Simulation summary

MACE-MPA-0+D3(BJ) (machine-learned potential) run on GaAlP₂ (space group No. 31) finished: Debye temperature derived from elastic moduli = 437.3 K
PBEsol run on L10 PdPt finished: Debye temperature derived from elastic moduli = 279.5 K